Computed values

the gas-phase reaction SiF → Si + F | a collision-limit estimate on CCSD(T)//PBE0-D3(BJ) (remark: not checked against measurements) | log10(k∞,max/s⁻¹) at 200 °C -48.7 | log10(k∞,max/s⁻¹) at 300 °C -37.5 | log10(k∞,max/s⁻¹) at 400 °C -29.7
gas-phase reaction SiCl3(Me-amd) → SiCl3 + Me-amd, Me-amd: N,N'-dimethylacetamidinato | a collision-limit estimate on CCSD(T)//PBE0-D3(BJ) (remark: not checked against measurements; the program warned about an electronic state) | log10(k∞,max/s⁻¹) at 200 °C -28.5 | log10(k∞,max/s⁻¹) at 300 °C -20.0 | log10(k∞,max/s⁻¹) at 400 °C -14.0
the gas-phase reaction Sn(NMe2)(OiPr)3 → Sn(NMe2)(OiPr)2 + OiPr | a collision-limit estimate on ωB97M-V//PBE0-D3(BJ) (remark: not checked against measurements; unsure, as CCSD(T) disagrees) | log10(k∞,max/s⁻¹) at 200 °C -13.7 | log10(k∞,max/s⁻¹) at 300 °C -7.5 | log10(k∞,max/s⁻¹) at 400 °C -3.2
gas-phase reaction SbCl2(NHMe) → SbCl2 + NHMe | a collision-limit estimate on PBE0-D3(BJ) (remark: not checked against measurements) | log10(k∞,max/s⁻¹) at 200 °C -8.6 | log10(k∞,max/s⁻¹) at 300 °C -3.8 | log10(k∞,max/s⁻¹) at 400 °C -0.5
gas-phase reaction GeCl2(NCMe) → GeCl2 + MeCN, NCMe: acetonitrile | a collision-limit estimate on CCSD(T)//PBE0-D3(BJ) (remark: not checked against measurements) | log10(k∞,max/s⁻¹) at 200 °C 11.9 | log10(k∞,max/s⁻¹) at 300 °C 12.7
the gas-phase reaction [Sr(OH)2]2 → 2 Sr(OH)2 | a collision-limit estimate on ωB97M-V//PBE0-D3(BJ) (remark: not checked against measurements) | log10(k∞,max/s⁻¹) at 200 °C -10.1 | log10(k∞,max/s⁻¹) at 300 °C -5.3 | log10(k∞,max/s⁻¹) at 400 °C -2.0
gas-phase reaction B(NH2)3 → B(NH2)2 + NH2 | a collision-limit estimate on r²SCAN-D4//PBE0-D3(BJ) (remark: not checked against measurements) | log10(k∞,max/s⁻¹) at 200 °C -36.0 | log10(k∞,max/s⁻¹) at 300 °C -26.5 | log10(k∞,max/s⁻¹) at 400 °C -19.9
gas-phase reaction ZrMe(NMe2)3 → ZrMe(NMe2)2 + NMe2 | a collision-limit estimate on CCSD(T)//PBE0-D3(BJ) (remark: not checked against measurements) | log10(k∞,max/s⁻¹) at 200 °C -22.2 | log10(k∞,max/s⁻¹) at 300 °C -14.8 | log10(k∞,max/s⁻¹) at 400 °C -9.6